| formula | space group | case | functional | remark | average electron effective mass [m_0] |
|---|---|---|---|---|---|
| orthorhombic CrLiNaO4 | Cmcm, No. 63 | [001]–[100] shear strain: +2.25% | GGA-PBEsol | - | 5.60 |
| trigonal HgCd3S4 | P3m1, No. 156 | -2% uniaxial strain parallel to [11-20] | GGA-PBEsol | - | 0.07 |
| PbSnZr2O6 | P4/mmm | - | GGA-PBEsol | doubtful | 0.26 |
| orthorhombic Zn2MgO3 | Cmc2_1, No. 36 | - | GGA-PBE | - | 0.23 |